DFT results

compound, space group, functional, remark, result
cubic double perovskite Cs2BiInBr6, -, HSE06 hybrid DFT, -, theoretical direct gap Eg^dir 0.72 eV
As1 Ca2 N3, Cmc2_1, HSE06 hybrid DFT, -, theoretical direct gap Eg^dir 4.05 eV
Na1 Nb1 Se2, P6_3/mmc, DFT (PBE), -, theoretical direct gap Eg^dir 1.17 eV
TlF, Fm-3m, HSE06 hybrid DFT, -, theoretical direct gap Eg^dir 2.86 eV
P1 Re3 S3, P-1, HSE06 hybrid DFT, -, theoretical direct gap Eg^dir 1.10 eV
Ag3NbO4, P2/c, HSE06 hybrid DFT, -, theoretical direct gap Eg^dir 2.21 eV
Ho2 O4 Sr1, Pnma, HSE06 hybrid DFT, 4f levels left out, theoretical direct gap Eg^dir 5.30 eV
Ba3 Lu2 O6, I4/mmm, r2SCAN meta-GGA, -, theoretical direct gap Eg^dir 2.89 eV
Ge1 O1 S1, Pmc2_1, HSE06 hybrid DFT, -, theoretical direct gap Eg^dir 4.42 eV
Cs3Au3SbP, R3m, HSE06 hybrid DFT, -, theoretical direct gap Eg^dir 1.83 eV
Cs1 O1 Rb1, R3m, HSE06 hybrid DFT, -, theoretical direct gap Eg^dir 2.02 eV; crystallographic density Dx 3.77 g cm⁻³; formation energy with respect to competing phases 8 meV atom⁻¹
F6 La1 Na1 Pb1, P3, HSE06 hybrid DFT, -, theoretical direct gap Eg^dir 6.75 eV